First-principles data

1. β-Si3N4(0001) surface with 6.0 NH2 and 6.0 NH groups per nm², surface N atom (bonded to 2 H and Si, and to Hf of the adsorbate; 0.1 Å above the adsorbate-free surface's top heavy atom; one of 3 alike) beside the adsorbed product of the step Hf-N-H* + Ti(NMe2)4 → Hf-N-Ti(NMe2)3* + HNMe2 (earlier: HfCl4 binds at N-H and loses Cl as HCl, then NH3 replaces the grafted group's Cl with NH2, releasing HCl (three times)), at a coverage of 0.67/nm²: HSE06 ΔSCF on r2SCAN+rVV10 geometries (remark: its lab check passed, but had no case like this; the product may have lower forms) N 1s XPS binding energy referred to the vacuum level of the surface before adsorption and calibrated to a single measured peak 402.23 eV, N 1s binding energy shift relative to the substrate peak 1.80 eV
2. bare m-WO3(001) surface, ordered monolayer of the amine C18H39N (R-NH2 → RNH2*, R = octadecyl): BEEF-vdW on rev-vdW-DF2 geometries (remark: not checked against measurements; a small difference, which magnifies errors) incremental reaction energy per added molecule (1.84 → 3.69 nm⁻², negative if exothermic) -2.3 eV
3. the aqueous cleavage of the Si-O bond of Si(OH)2F-OSiH3 (a cluster model of SiO2) by HF with H3O⁺, 3 further explicit waters, etchant at 1 mol/L, its parts already together, associative path: B3LYP-D4/C-PCM (remark: this method missed its lab check) rise in G at 25 °C evaluated between the same two points as the ωB97M-V barrier 55.1 kJ/mol
4. amorphous In-Ga-Zn oxide (In:Ga:Zn = 1:1:4), O atom (bonded to 1 Ga and 3 Zn; 2.95 Å from the defect) at an O vacancy (charge 0; the missing O was bonded to 1 In and 3 Zn; nearest metals Zn at 1.5 Å, Zn at 1.7 Å, In at 1.9 Å, Zn at 2.5 Å and Zn at 3.6 Å): DFT-r2SCAN (remark: such values missed their lab check; a learned potential made the glass) ¹⁷O quadrupolar coupling constant C_Q -2.99 MHz, asymmetry parameter η of the electric field gradient tensor 0.58
5. V_Si near the interface of SiO2 on the polar faces of 4H-SiC, 5.8 Å inside 4H-SiC from interface 1, where its Si face (0001) meets SiO2, site bonded to 4 C: HISS (remark: one site in one model; the same calculation in HSE06 missed its lab check) U_eff = E(q+1) + E(q−1) − 2E(q) at q = -2 0.71 eV
6. isolated O⁰–Nb⁰ atom pair, lowest-energy state found, with respect to the isolated atoms: scalar-relativistic CCSD(T) (remark: not checked against measurements) interaction energy at a separation of 0.3 Å 2624.2 eV, interaction energy at a separation of 0.35 Å 1782.2 eV, interaction energy at a separation of 0.4 Å 1254.0 eV, interaction energy at a separation of 0.45 Å 910.7 eV, interaction energy at a separation of 0.5 Å 677.7 eV, interaction energy at a separation of 0.6 Å 385.6 eV
7. isolated W⁰–Re⁰ atom pair, lowest state found, a positive value means Re is the positive end of the dipole: scalar-relativistic r2SCAN dipole moment with the atoms 1 Å apart -0.51 D, dipole moment with the atoms 1.1 Å apart -0.52 D, dipole moment with the atoms 1.2 Å apart -0.60 D, dipole moment with the atoms 1.3 Å apart -0.47 D, dipole moment with the atoms 1.4 Å apart -0.36 D, dipole moment with the atoms 1.5 Å apart -0.32 D
8. the reaction CH2CH* → CH2C* + H* on Ru(10-15): RPBE//rev-vdW-DF2 (remark: not checked against measurements) reaction energy E_rxn, non-interacting separate adsorbates -0.67 eV
9. a-InGaZnO4 (low density, 5.24 g/cc), O atom (neighbours Ga at 1.82 Å (which has 4 O), In at 2.15 Å (6 O), In at 2.18 Å (5 O)), melt-quench model no. 4, without defects, 1 eV smearing, energy calibration from the experimental ZnO peak position: LAK with a full core hole on r2SCAN geometries (remark: such values missed their lab check; a learned potential made the glass) rising-edge energy at 0.25 Mb in the O K-edge absorption spectrum 531.87 eV, intensity-weighted mean energy of the O K-edge absorption (528–548 eV) 538.53 eV, O K-edge XAS peak position (1st of 3 peaks) 533.8 eV, O K-edge absorption peak energy (2nd of 3 peaks) 536.8 eV, position of the 3rd of 3 oxygen K-edge X-ray absorption peaks 544.3 eV
10. zinc-blende ZnS(110), with one H2S for each top Zn, a third of them split into SH and H, etch step *Zn + *SH + HBr(g) → *Zn-Br + H2S(g) (HBr turning SH into H2S), lateral cell area of 1.22 nm²: RPBE//r2SCAN+rVV10 (remark: not checked against measurements; the reference surface relaxed to a lower form) adsorption energy of the reactant in the initial state, negative when bound 0.05 eV, reaction energy ΔE = E(separated products) − E(separated reactants) -0.56 eV, ΔE_rxn (separated reactants → separated products, most favourable site found) -0.54 eV
11. a free-standing (112) film of 8 cation layers cut from tetragonal (P42/nmc) HfO2, indexed on a 3.6 × 3.6 × 5.2 Å cell, with 5 H2O taken up on each face per 36 Å² cell: r2SCAN+rVV10 (remark: not checked against measurements; the film left that phase as it relaxed, and what it became depends on the search) mean interplanar spacing of cation planes 1 and 2 over both film surfaces, indexed from each surface inwards 1.609 Å, mean interplanar spacing of cation planes 2 and 3 over both film surfaces, indexed from each surface inwards 2.025 Å, mean interplanar spacing of cation planes 3 and 4 over both film surfaces, indexed from each surface inwards 1.597 Å, mean interplanar spacing of cation planes 4 and 5 over both film surfaces, indexed from each surface inwards 2.032 Å
12. gaseous Y(EtCp)⁺, doublet, rearranged, cation of: (ethylcyclopentadienyl)yttrium: ωB97X-D3(BJ) shortest yttrium–carbon distance 2.434 Å
13. amorphous oxide with a metal composition of In:Ga:Zn = 5:1:6, O atom (neighbours Zn at 1.95 Å (which has 4 O), Zn at 1.97 Å (4 O), Zn at 1.99 Å (4 O), Ga at 2.10 Å (4 O); 2.45 Å from the defect) at interstitial H (charge -1; as H on metal; nearest metals Ga at 1.6 Å, Ga at 2.4 Å, Zn at 2.4 Å, Zn at 2.9 Å and In at 3.2 Å): r2SCAN ΔSCF (remark: not checked against measurements; a learned potential made the glass; usually not the lowest form at this charge; without the cell's charged background, about 0.2 eV higher per unit of positive charge) oxygen 1s core-level binding energy minus its mean value in the film without defects 0.10 eV
14. diamond cubic Si, cobalt interstitial defect, charge +1, spin 1, about Td symmetry, nucleus: Si with 4 Si at 2.35 to 2.36 Å, 4.78 Å from the atom with the most spin, mean of 4 alike: PBEsol on HSE06 geometries (remark: the isotropic part lacks core polarization) A_iso(²⁹Si) 2.67 MHz, A_dip(²⁹Si) (A∥ = A_iso + 2A_dip) 0.00 MHz
15. TiO2 in the rutile structure with Ti partially replaced by Al and Ta (1 and 1, respectively, in 8 formula units), most stable configuration found, (001)-oriented film, +2% in-plane biaxial strain, Cm symmetry, axes of the ideal rutile cell, a ≤ b: r2SCAN+rVV10 (remark: this method missed its lab check; the cell is polar, so this may be a frozen ferroelectric's response; r2SCAN+rVV10 missed a lab check of how strain shifts anatase's soft mode; undoped rutile TiO2 comes out much too soft) frequency of the soft mode polarized along a 46 cm^-1, soft TO mode frequency for E ∥ b 46 cm^-1, c-axis soft-mode frequency 121 cm^-1, relative contribution of the soft mode to the lattice dielectric constant along a 0.15, soft-mode fraction of the ionic dielectric tensor component ε_ion,bb 0.15, ratio of the soft-mode dielectric strength to the ionic permittivity along c 0.20
16. Al-terminated C15 Al2La(100) with a flat, clean surface, primitive surface cell: DFT-r2SCAN (remark: not checked against measurements) interband reflection probability of electrons 0.22